Crystal & Space group & System & Method & Remark & Ideal strength (true stress, limited by elastic instability) [GPa] & γ$_{eng}$ at first instability [%] \\
\hline
Mo2C & Pbcn & ζ-Fe2N-type structure, axes a < c < b, in shear on (010) along [100], other stresses relaxed & r2SCAN & not checked against measurements; approximate; only a few wavevectors were tested & 22.0 & 14.1 \\